First-principles data

Q: What does r2SCAN on HSE06 geometries give for the Zr_La–H_i complex in hexagonal La2O3 (charge +1, spin 1/2, about C1 symmetry, nucleus: La with 7 O at 2.34 to 2.84 Å, 4.78 Å from the atom with the most spin) (remark: hardly checked against measurements for such a metal; this charge is never the stable one; the isotropic part lacks core polarization)?
A: The isotropic ¹³⁹La hyperfine coupling a is 40.6 MHz and the axial ¹³⁹La hyperfine coupling b (A∥ = a + 2b) is -0.70 MHz.